Computed values

Within band alignment (HSE06, as a correction to r2SCAN+rVV10), the (11-1) surface of Sr2FeTaO6 (C2/m) (remark: from the mean of two faces 2.4 eV apart; about 1.3 eV more on a face of like energy) is found to have a VBO for holes coming from InP (HSE06, most stable face) of 0.23 eV.